1. orthorhombic Ti2VC3 (Immm): MS2 calculated band gap 0.0 eV
2. GaN (R-3m): RPBE calculated band gap 0.9 eV; vs observed: GaN (adamantine): band gap = 3.4 eV (300 K)
3. ordered Cd0.5Mg0.5Cl2, nanosheet: HSE06 calculated band gap 5.6 eV
4. Hf4ZrC5 (C2/m), (100) surface, 18.9 Å film: PBE calculated band gap 0.0 eV
5. orthorhombic BaSrHfZrO6 (Pmmm): PBE+D3(BJ) calculated band gap 3.5 eV
6. tetragonal cobalt disilicide (P4/mmm), (110)-oriented surface, 3.8-Å-thick slab: PBEsol calculated band gap 0.0 eV
7. FeB-type titanium monosilicide, (001)-oriented surface, 10.0-Å-thick slab: rev-vdW-DF2 calculated band gap 0.0 eV; vs observed: bulk TiSi (Pnma): band gap = 0 eV (metallic, no gap)
8. monoclinic caustic soda (P2_1/m), (010)-oriented surface, 10.1-Å-thick slab: HSE06 calculated band gap 4.0 eV